DFT results

* PtCo7Ge7Si (Cm): r2SCAN meta-GGA formation energy -0.15 eV per atom
* stage-1 potassium graphite: rVV10 (remark: doubtful: it includes the strain energy of another functional's geometry) formation energy -0.15 eV per atom [lab value: formation enthalpy = -32.1 kJ/mol]
* tetragonal VNbC2 (P4/mmm): r2SCAN meta-GGA (remark: doubtful: it includes the strain energy of another functional's geometry) formation energy -0.56 eV per atom
* rhombohedral LuIn2GaO6 (R3): MACE-MPA-0 (machine-learned potential) formation energy -2.29 eV per atom
* hexagonal Y2ScAlO6 (P-6m2): AM05 formation energy -3.52 eV per atom
* orthorhombic Ni2SiAs (Pmn21): r2SCAN meta-GGA (remark: doubtful: it relaxed to a cell whose proportions differ from the given one's by over 8%) formation energy -0.34 eV per atom
* rhombohedral Nb3Mo3Co7 (R3m): DFT-LDA formation energy -0.20 eV per atom
* orthorhombic W2MoVS8 (Pmm2): PBE+D3(BJ) formation energy -0.98 eV per atom
* InAl5N5P (P3m1): DFT-LDA (remark: doubtful: it includes the strain energy of another functional's geometry) formation energy -1.17 eV per atom
* NaLiGe2 (Imm2): DFT (PBE) (remark: doubtful: it includes the strain energy of another functional's geometry) formation energy 0.06 eV per atom
* tetragonal TaP4 (P4/mmm): MACE-MPA-0 (machine-learned potential) formation energy -0.29 eV per atom
* trigonal Hg6SeTe5 (P-3m1): DFT (PBE) formation energy -0.17 eV per atom